First-principles data

amorphous InGaZnO4 (cooled at 3 K/ps), Zn atom (bonded to 4 O; 2.98 Å from the defect) at an O vacancy holding two H (charge +2; as one H on metal and a hydroxyl; the missing O was bonded to 1 In, 1 Ga and 1 Zn; nearest metals In at 2.0 Å, Ga at 2.0 Å, Zn at 2.5 Å, Zn at 2.9 Å and Ga at 2.9 Å) by HSE06 on r2SCAN geometries (remark: such values missed their lab check; a learned potential made the glass) => quadrupole coupling C_Q of ⁶⁷Zn 30.3 MHz